DFT results

Calculations on Mn2Cr3Li13Si10HF10 [P4mm] with r2SCAN, harmonic yield a max. phonon frequency at q = 0 (r2SCAN, without NAC) of 1127 1/cm, a most negative vibrational frequency with the r2SCAN meta-GGA (0 if all frequencies are real) of -294 1/cm, a lowest Γ-point optical phonon frequency (r2SCAN, negative if imaginary) of 34 1/cm, a highest r2SCAN phonon frequency of 1127 1/cm and a lowest cell-doubling phonon frequency (r2SCAN, negative if imaginary) of -294 1/cm.

Calculations on Zn2CoMn9N12 [P3m1] with r2SCAN, harmonic yield a max. phonon frequency at q = 0 (r2SCAN, without NAC) of 578 1/cm, a most negative vibrational frequency with the r2SCAN meta-GGA (0 if all frequencies are real) of -106 1/cm, a lowest Γ-point optical phonon frequency (r2SCAN, negative if imaginary) of 94 1/cm, a highest r2SCAN phonon frequency of 591 1/cm and a lowest cell-doubling phonon frequency (r2SCAN, negative if imaginary) of -106 1/cm.